Calculated properties

r2SCAN+U run on monoclinic Sr2La6Cu3IrO16 (C2/m) finished: magnetic moment = 0.07 μ_B/atom
r2SCAN meta-GGA run on TlRuOsO6 (Ima2) finished: magnetic moment = 0.00 μ_B/atom
r2SCAN meta-GGA run on cubic LaScZn2 (Fm-3m) finished: magnetic moment = 0.11 μ_B/atom
r2SCAN meta-GGA run on orthorhombic FeCuZn (Pbcm) finished: magnetic moment = 0.00 μ_B/atom
r2SCAN meta-GGA run on monoclinic RbGd(SeO4)2 (C2/m) finished: magnetic moment = 0.58 μ_B/atom
r2SCAN meta-GGA run on monoclinic RaN2 (C2/c) finished: magnetic moment = 0.00 μ_B/atom
r2SCAN+rVV10 run on triclinic C9H10EuN3O9 (P-1) finished: magnetic moment = 0.19 μ_B/atom
r2SCAN+rVV10 run on CsNiUSe3 (Cmcm) finished: magnetic moment = 0.17 μ_B/atom
r2SCAN meta-GGA run on FePd7 (Fm-3m) finished: magnetic moment = 0.75 μ_B/atom
r2SCAN meta-GGA run on tetragonal MgNi2RhC (P4/mmm) finished: magnetic moment = 0.00 μ_B/atom
r2SCAN+U+rVV10 run on triclinic RbGe2VCl8 (P-1) finished: magnetic moment = 0.17 μ_B/atom
r2SCAN+U run on NiGa2O4 (Imma) finished: magnetic moment = 0.00 μ_B/atom
r2SCAN+U run on monoclinic Fe2Si2O7 (P21/c) finished: magnetic moment = 0.00 μ_B/atom
r2SCAN+U run on monoclinic Rb2MnP4O12 (P21/c) finished: magnetic moment = 0.00 μ_B/atom
r2SCAN+rVV10 run on hexagonal Y6GaAs2 (P-62m) finished: magnetic moment = 0.67 μ_B/atom
r2SCAN+U run on orthorhombic FeSe2O5 (Pbcn) finished: magnetic moment = 0.00 μ_B/atom